DFT results

| formula | space group | system | functional | remark | result |
|---|---|---|---|---|---|
| R8 elemental silicon(10-11) surface | R-3 | 19.6 Å thick hydrogen-passivated film | DFT-PBE | - | work function 4.08 eV |
| orthorhombic LiBiSeTe(1 0 0) surface | Pmn2<sub>1</sub> | slab thickness = 6.7 Å | DFT (LDA) | doubtful: it includes the strain energy of another functional's geometry | γ<sub>surf</sub> 0.46 J/m² |
| monoclinic ordered Pt<sub>2</sub>Ge<sub>0.5</sub>Si<sub>0.5</sub>(1 0 0) surface | C2/m | slab thickness = 13.3 Å | DFT-PBE | - | calculated VBM–CBM gap 0.00 eV |
| trigonal MgCd<sub>3</sub>Zn<sub>2</sub>S<sub>6</sub> | P3m1 | neutral vacancy on the Zn sublattice (site 2 of 2), 36-atom supercell | DFT (LDA) | doubtful: the moment doesn't fit the electron count, so bands are partly filled on this k-mesh | total spin magnetic moment of the cell 1.548 Bohr magnetons; largest local spin magnetic moment μ<sub>spin</sub> 0.342 Bohr magnetons |
| orthorhombic Zr<sub>3</sub>VN<sub>4</sub> | Cmmm | - | DFT-PBE | - | net magnetic moment μ 0.15 μ_B/atom |
| trigonal Ni<sub>2</sub>In<sub>3</sub> | P-3m1 | - | DFT-PBEsol | - | mean density of states in a window of roughly ±0.2 eV centred on E<sub>F</sub> 0.337 states/eV per atom |
| rhombohedral ordered Zr<sub>0.2</sub>Ti<sub>0.8</sub>N | R-3m | O dopant on a N site (site 1 of 3), substituted fraction x = 1/20 | DFT-PBEsol | - | mean density of states in a window of roughly ±0.4 eV centred on E<sub>F</sub> 0.387 states/eV per atom |
| NiSi (nickel monosilicide) | - | (001) film, roughly 11 Å in thickness, outermost Ni sites occupied by Pd | DFT-PBEsol | - | mean density of states in a window of roughly ±0.2 eV centred on E<sub>F</sub> 0.321 states/eV per atom |
| InSbTe<sub>3</sub> | - | neutral vacancy on the Sb sublattice in a sheet, 20-atom supercell | DFT-PBE | doubtful | work function 4.91 eV |
| chalcopyrite silver indium ditelluride(1 1 0) surface | - | slab thickness = 6.8 Å | SevenNet-0 (machine-learned potential) | - | γ<sub>surf</sub> 0.20 J/m² |
| tetragonal Lu<sub>2</sub>Pd<sub>2</sub>In(1 0 0) surface | P4/mbm | slab thickness = 7.5 Å | optB86b-vdW | - | work function 3.60 eV |
| tetragonal ordered Hf<sub>0.5</sub>Zr<sub>0.5</sub>GeO<sub>4</sub> | I-4 | neutral interstitial H atom, 24-atom supercell | DFT-PBEsol | - | maximum displacement of a host atom from its unrelaxed position 0.268 Å |
| Y2Ge2O7 | C2/m | - | DFT-PBEsol | - | density ρ 4.694 g/cm^3; nearest-neighbor distance averaged over all atoms 1.842 Å; a 6.964 Å; lattice parameter b 9.118 Å; c-axis lattice parameter 4.958 Å; β (conventional cell) 102.1 ° |
| K2Se3 | Cmc21 | (110) surface, 17.9 Å film | DFT (LDA) | - | conduction band minimum below the vacuum level 3.67 eV |
| monoclinic ordered CdS<sub>0.25</sub>Se<sub>0.5</sub>Te<sub>0.25</sub> | Pm | neutral Te antisite on the Se site (site 1 of 2), 32-atom supercell | DFT-PBE | - | mean outward displacement of first-shell atoms from the defect site 0.128 Å; maximum displacement of a host atom from its unrelaxed position 0.136 Å |
| tetragonal Sr<sub>2</sub>TiTaO<sub>6</sub> | P4/mmm | neutral vacancy on the O sublattice (next to 2 Ti), 30-atom cell, μ<sub>i</sub> = μ<sub>i</sub>(pure element) | MACE-MPA-0 (machine-learned potential) | - | E<sub>f</sub> 6.37 eV |